First-principles data

IrPt₃Si₄ (Pm, #6)
functional: PET-OMat-S (machine-learned potential)
formation energy: -0.7 eV/atom

Pd₃Au₃Sn₂ (Pmm2, #25)
functional: r2SCAN+rVV10
calculated band gap: 0.0 eV